DFT results

## orthorhombic Cu$_{2}$Te [#63]
HSE06+D3(BJ) results
near-Fermi-level density of states (DOS, window half-width ≈ 0.2 eV): 0.311 states/eV per atom

## tetragonal Ti$_{2}$W$_{2}$Ru$_{6}$CoNi$_{5}$ [#121]
GGA-PBEsol results
V/N: 12.6 Å^3/atom

## orthorhombic Ca$_{3}$LaGe$_{2}$ [#26]
GGA-PBEsol results
near-Fermi-level density of states (DOS, window half-width ≈ 0.4 eV): 0.741 states/eV per atom
shear modulus (VRH average): 20.71 GPa
aggregate Young's modulus Y (VRH): 53.23 GPa
Poisson's ratio (Hill): 0.285
longitudinal wave velocity of the polycrystalline aggregate: 4.114 km s⁻¹
transverse elastic wave velocity in the polycrystal: 2.256 km s⁻¹

## tetragonal HfPtNiZn [#119], (100) slab, film thickness 9.9 Å
LDA results
computed energy gap: 0.00 eV

## cubic V$_{6}$RhCu [#200]
BEEF-vdW results
near-Fermi-level density of states (DOS, window half-width ≈ 0.4 eV): 1.107 states/eV per atom

## triclinic Pd$_{8}$AuSn$_{2}$ [#2], aluminum substituting for tin, substitution level 1/6
HSE results
remark: doubtful: it includes the strain energy of another functional's geometry
ΔE$_{sub}$: -0.71 eV

## tetragonal Ag$_{6}$Cu [#139], gold substituting for silver (site 1 of 3), substitution level 1/30
r²SCAN results
ΔE$_{sub}$: -0.23 eV

## monoclinic CoPt$_{4}$Ni$_{3}$Si$_{8}$ [#6], neutral platinum monovacancy (site 1 of 4), 32-atom supercell, elemental reference states
HSE results
remark: doubtful: it includes the strain energy of another functional's geometry
E$_{form}$: 2.60 eV

## rhombohedral Ag$_{3}$CuCo$_{2}$Sn$_{2}$ [#166], neutral cobalt monovacancy, 32-atom supercell, elemental reference states
GGA-PBEsol results
E$_{form}$: -0.48 eV

## trigonal GaB$_{2}$P$_{2}$Sb [#156], neutral boron self-interstitial, 24-atom host supercell
r²SCAN results
largest atomic shift in the host crystal: 0.770 angstrom

## cubic Eu$_{2}$RuH$_{6}$ [#225], (110) slab, film thickness 5.2 Å
HSE results
highest spin magnetic moment among all atomic sites: 6.841 μ_B

## monoclinic AgBi$_{2}$O$_{3}$F [#11]
HSE results
computed largest gap near E$_{F}$: 2.616 eV
computed energy gap between occupied and unoccupied states: 2.616 eV